First-principles data

HfPtGe2(100) [Pmn2_1, no. 31], d_slab = 3.8 Å by GGA-PBEsol => conduction band minimum below the vacuum level 4.13 eV
CsCd4As3 [R-3m, no. 166], neutral As-site vacancy (4-fold site), relative to the pure elements, supercell of 32 atoms by r2SCAN meta-GGA => E_f 1.69 eV
2H-tungsten(IV) telluride, free-standing 2D crystal, 2 monolayers by r2SCAN+rVV10 => ionization potential (IP) 4.84 eV
orthorhombic calcium titanium trioxide [Pnma, no. 62] by SevenNet-l3i5 (machine-learned potential) => ΔE_f -3.15 eV atom⁻¹; vs expt.: formation enthalpy = -1660.6 kJ/mol, or -3.4422 eV/atom (298 K)
ordered W0.5Mo0.5Si2(100) [C2/m, no. 12], d_slab = 15.6 Å by GGA-PBEsol => E_vac − E_F 4.52 eV
Cd2Mg7ZnTe10 [Pm, no. 6] by SevenNet-l3i5 (machine-learned potential) => bulk elastic modulus 33 GPa
Al2InGa3N6 [P31m] by rSCAN (remark: doubtful: it includes the strain energy of another functional's geometry) => ΔE_f -0.87 eV atom⁻¹
skippenite (Bi2Se2Te), free-standing 2D crystal, 3 monolayers by GGA-PBE => conduction band minimum below the vacuum level 4.57 eV
Ge4TeSe3 [R3m] by PET-MAD-S 1.6 (machine-learned potential) => mean atomic volume 25.3 Å3/atom
ordered Cd0.5Zn0.5O [R-3m, no. 166], Cl atom occupying an O lattice site, 25% Cl doping by PBE+D4 => density of states within about 0.4 eV of the Fermi energy 0.087 states/eV per atom
ordered Cd0.25Zn0.75O [P3m1, no. 156], neutral Cd-site vacancy, cell size N_atoms = 32 by revPBE+D3(BJ) => total spin magnetic moment of the cell 1.902 μ_B, largest single-site spin moment (m_max) 0.453 μ_B
K2CaC2O6 [R-3m, no. 166], Al atom occupying a C lattice site, 25% Al doping by rSCAN (remark: doubtful: the moment doesn't fit the electron count, so bands are partly filled on this k-mesh) => total spin magnetic moment of the cell 0.875 μ_B, largest single-site spin moment (m_max) 0.271 μ_B
InBiPBr, S atom occupying a Br lattice site in a sheet, +2% in-plane biaxial strain, 25% S doping by GGA-PBEsol => vertical distance between the top and bottom atoms 4.803 angstrom, mean dopant–neighbour distance over the 3 closest atoms 2.589 angstrom, relative change in area per atom 0.000 %
LiRhAl2 [Fm-3m, no. 225], neutral Al-on-Rh antisite, relative to the pure elements, supercell of 32 atoms by PET-OMAD-S (machine-learned potential) => E_f 2.07 eV
CuAg2TeS3Cl [Cm] by GGA-PBE => volumetric mass density 4.671 g/cm³, mean distance to the closest neighbouring atom 2.391 angstrom, a 8.757 angstrom, cell length b 7.505 angstrom, c 5.860 angstrom, lattice parameter β (conventional cell) 96.16 deg
MoN (molybdenum mononitride) [P6_3/mmc, no. 194], (10-10) face, d_slab = 7.4 Å by r2SCAN meta-GGA => density of states within about 0.2 eV of the Fermi energy 0.573 states/eV per atom
In5GaSb3As3 [Cm, no. 8] by GGA-PBEsol => ΔE_f -0.12 eV atom⁻¹
TaGeSi(0001) [P3_212, no. 153], d_slab = 6.6 Å by PET-OMat-S (machine-learned potential) => specific surface energy 1.70 J m⁻²
ZrTiN2Cl2 [P2/m, no. 10] by LDA+U => hole effective mass m_h* harmonically averaged over directions 0.907 m_e
TaC [F-43m] by DFT-LDA => density of states within about 0.2 eV of the Fermi energy 0.365 states/eV per atom, ⟨v_F⟩ 6.889 10⁵ m/s
ordered Mg0.5Zn0.5O [P4/mmm, no. 123] by GGA-PBEsol => a 3.004 angstrom, c 4.239 angstrom, volumetric mass density 5.284 g/cm³, mean distance to the closest neighbouring atom 2.119 angstrom, average distance d_avg from Mg to the 6 nearest atoms 2.122 angstrom
γ-indium(II) selenide [R3m, no. 160], As atom occupying a Se lattice site (site 1 of 2), sublattice concentration 1/14 by PBE+D3(BJ) => a 4.064 angstrom, c 24.47 angstrom, mean dopant–neighbour distance over the 3 closest atoms 2.619 angstrom, relative change in volume per atom -0.506 %
EuMnCoAs2 [I-4m2] by GGA-PBEsol (remark: doubtful) => density of states within about 0.2 eV of the Fermi energy 0.871 states/eV per atom, spin polarisation in the vicinity of the Fermi level 36.46 %
MoO3 (molybdic anhydride) [P4/nmm, no. 129] by r2SCAN meta-GGA => ΔE_f -2.10 eV atom⁻¹; vs expt.: MoO3 (orthorhombic, Pnma): formation enthalpy = -745 kJ/mol, or -1.93 eV/atom (298 K)